First-principles data

compound, symmetry, system, method, remark, net magnetization [μ_B/atom]
tetragonal Co3RhTi4, P4/mmm, in the Sc4RhCo3 lattice, TASK, doubtful, 0.30